1. YMg4Zn (Pmma): r2SCAN states at the Fermi level 0.40 per eV per atom
2. Ag2ScTe3 (P21/m): r2SCAN+rVV10 states at the Fermi level 0.38 per eV per atom
3. Ta2V3Al (R-3m, No. 166): r2SCAN states at the Fermi level 0.94 per eV per atom
4. Co2AlSi2 (P-3m1, No. 164): r2SCAN states at the Fermi level 0.28 per eV per atom